Computed values

At the HSE06 level, AlGaSnBi2 (P4/nmm) shows a calculated electronic band gap of 0.00 eV.
At the HSE06 level, Ba2Cu2ZnO2S2 (I4/mmm) shows a calculated electronic band gap of 2.00 eV.
At the r²SCAN+rVV10 level, GeHf4S7Se3 (P3m1) shows a calculated electronic band gap of 0.16 eV.
At the AM05 level, PbZn2S3 (P3m1) shows a calculated electronic band gap of 1.01 eV.
According to TM, CoPt7 (Fm-3m) (magnetic ordering: ferromagnetic) has a calculated electronic band gap of 0.00 eV.
According to rev-vdW-DF2, Ti3Ga3Al2 (Pmmm) has a calculated electronic band gap of 0.00 eV.
At the PBEsol+DMFT level, Y2RuCo3 (R-3m) shows a calculated electronic band gap of 0.00 eV.
According to PBEsol, ZrMn2Cu3 (P4/mmm) (on the lattice of ZrMn2Zn3) has a calculated electronic band gap of 0.00 eV.
At the N12-SX level, Sr5N2Se2 (C2/m) (at 8 GPa) shows a calculated electronic band gap of 1.78 eV.
At the BEEF-vdW level, AgAlSeSO8 (C2/m) (C2/m ordering, 0% unlike pairs) shows a calculated electronic band gap of 2.74 eV.
According to PBEsol+DMFT, Mn2NiPdAl4 (Pmmm) (biaxial ε_∥ = +3%, (001) plane) has a calculated electronic band gap of 0.00 eV.
According to LDA, AlTa3 (Immm) has a calculated electronic band gap of 0.00 eV. In the lab, AlTa3 (phase not stated) shows a band gap of 0 eV (metallic, no gap).